HfO in No. 189 was studied in r2SCAN meta-GGA, where its volume equals 12 Å³/atom. TaNbCo6 in No. 225 (ε_biax = +2% in the (110) plane) was studied in r²SCAN+rVV10, where its volume equals 12 Å³/atom. Within LAK, PdAg3 in No. 194 (remark: doubtful: it includes the strain energy of another functional's geometry) is found to have a formation energy of 0.0 eV/atom. Cd4Hg2Se2TeS3 in C2 was studied in r2SCAN meta-GGA, where its formation energy equals -0.6 eV/atom. Within r2SCAN meta-GGA, GaPS3Se in No. 1 is found to have a highest zone-centre vibration of the computed cell of 561.0 cm⁻¹. Within r2SCAN meta-GGA, YBiS3 in P21/m is found to have a calculated band gap of 1.2 eV. In5GaP4Sb2 in No. 21 was studied in SG4, where its elastic Debye temperature equals 249.4 K. Within WC, CaLiSb in I4/mmm is found to have a lowest optical phonon at the zone centre (negative if imaginary) of 66.40 cm⁻¹.